Computed values

ordered Hf₀.₅Zr₀.₅O₂ [Pc, no. 7], oxygen interstitial paired with an oxygen interstitial (Oᵢ–Oᵢ), polar orthorhombic phase, alternating Hf/Zr (001) layers, charge state 0, O site coordinated by 2 Zr (2.04–2.16 Å) and 1 Hf (2.13 Å) by DFT-r2SCAN (remark: such values missed their lab check) -> oxygen 1s initial-state core-level shift (CLS) in binding energy with respect to the pristine crystal, for the one atom with the lower value among 2 inequivalent types 3.3 Å from the center of the defect -0.08 eV, initial-state O 1s core-level binding energy shift relative to the pristine crystal for an atom 3.3 Å from the defect center (higher value of 2 inequivalent site types at that distance) 0.27 eV, initial-state O 1s BE shift vs. pristine bulk (one atom, 3.4 Å from defect center) -0.02 eV, oxygen 1s initial-state core-level shift (CLS) in binding energy with respect to the pristine crystal, for the one atom with the lower value among 2 inequivalent types 3.6 Å from the center of the defect -0.06 eV, initial-state O 1s core-level binding energy shift relative to the pristine crystal for an atom 3.6 Å from the defect center (higher value of 2 inequivalent site types at that distance) 0.04 eV, initial-state O 1s BE shift vs. pristine bulk (one atom, 4.6 Å from defect center) 0.24 eV
solid Ni(tmeda)(C8H4F3O2S)2 (C8H4F3O2S has SMILES O=C(C=C([O-])C(F)(F)F)c1cccs1), molecular solid crystallizing in P21/c, primitive cell containing 4 formula units by rev-vdW-DF2 -> crystal density 1.575 g/cm³, length of the crystallographic unique axis 15.102 angstrom
amorphous SiO₂ surface bearing 4.1 OH groups per nm², reaction O-H* + HfCl4 → O-HfCl3* + HCl at a full inhibitor layer of acetic acid (bound by AcOH + OH* → C2H3O2* + H2O; 3.4 per nm²), 1.45 nm² slab cell, gas phase at 10 Pa by transition-state theory on optB88-vdW//r2SCAN+rVV10 (remark: not checked against measurements; one patch of a glass that a learned potential made; the slab has a lower form; with estimated vibrations) -> Ea(from adsorbed state, 250 °C) in the Arrhenius rate law 1.17 eV, base-10 logarithm of the unimolecular rate constant from the adsorbed state in s⁻¹ at 250 °C 1.9, log10 of the reaction probability per impingement at T = 250 °C -2.8
β-Ga₂O₃ [C2/m, no. 12], gallium-site copper (Cu_{Ga}), charge -1, spin 1/2, on the Ga site with 6 O at a mean 2.00 Å, about C1 symmetry, nucleus: O with 2 Ga at 1.80 to 1.89 Å and 1 Cu at 2.05 Å, 2.05 Å from the atom with the most spin by r2SCAN on HSE06 geometries (remark: the sign means little, as η is near 1) -> ¹⁷O quadrupole coupling constant -4.34 MHz
3C-SiC (F-43m) with Ga on 0.926% of the Si sites (4.5×10²⁰ cm⁻³), periodic array of neutral dopants, at the undoped r2SCAN lattice, no spin-orbit coupling by LAK on r2SCAN geometries (remark: the same calculation in HSE06 missed its lab check; the mass is rough, as the band is strongly mixed) -> hole conductivity effective mass 0.773 m_0, bare free-carrier plasmon energy 0.894 eV
gas-phase dissociative electron attachment e⁻ + Me2CO → CH3C(O)CH2⁻ + H, parent molecule: acetone by ωB97M-V//ωB97X-D3(BJ) (remark: not checked against measurements) -> Eth (thermochemical, 0 K) 2.40 eV
N_Sc in Al₃Sc(111) (Al/Sc-terminated, site depth 4.9 Å), N moves off-site on relaxation by rev-vdW-DF2 (remark: this method missed its lab check on pure metals) -> energy change on replacing one scandium atom with nitrogen drawn from gaseous NH₃ less 3/2 H₂, the removed atom going to solid scandium 2.23 eV
diamond cubic Si [Fd-3m, no. 227], hydrogen at an interstitial site paired with a substitutional tin dopant (Hᵢ–Sn_{Si}), M_tot = 1 μ_B at q = 0, M_tot = 0 μ_B at q = -1 by DD-r2SCAN + one-dimensional multiphonon theory with HSE06 coupling (remark: one charge is never the lowest (negative U); from an extrapolated curve; other routes probably dominate; such values missed their lab check badly, and real capture can be far faster) -> direct non-radiative multiphonon capture cross-section for holes at room temperature, defect initially in charge state -1 1.2e-23 cm²
bare Mo(110), ordered monolayer of the carboxylic acid C3H6O2 (R-COOH → RCOO* + ½ H2, R = ethyl), 3.58 molecules per nm², 1 per cell by r2SCAN+rVV10 on rev-vdW-DF2 geometries (remark: not checked against measurements) -> substrate work function before coating 4.76 eV
reaction CCHCHCHCC* + O* → CCHCCHCC* + OH* on the Ru(10-15) surface by optB88-vdW//rev-vdW-DF2 (remark: the same calculation in rev-vdW-DF2 missed its lab check; the barrier may be too low, as DFT didn't follow the whole path; the barrier may be far too high, as the path may not begin at the reactant's lowest pose) -> reaction barrier referenced to the separately adsorbed reactants 2.49 eV
α-In₂Se₃-structured Ga₂S₃ single layer, biaxially strained by -2%, homogeneous polarization reversal with the lattice clamped by DFT-r2SCAN (remark: not checked against measurements) -> switching barrier 112.93 meV per 5-atom cell
one Hf atom on free-standing monolayer 1T-PtS2 with two S vacancies, one in each face and as close as they can be by rev-vdW-DF2 on r2SCAN+rVV10 geometries (remark: not checked against measurements; may not be converged; the empty opening is metastable; leaving the opening costs more; a lower state that displaces an atom of the sheet isn't counted; a site away from the opening is lower) -> out-of-plane migration barrier through the layer, starting at the deepest site 0.55 eV